With PBEsol at r2SCAN's lattice, we obtain for a nitrogen-on-arsenic substitution next to an arsenic vacancy defect in zinc-blende GaAs (F-43m) (charge state +3, Cs symmetry) a length of the shortest N–Ga bond at the defect center in a supercell of 64 lattice sites with single-k-point sampling of 1.965 Å.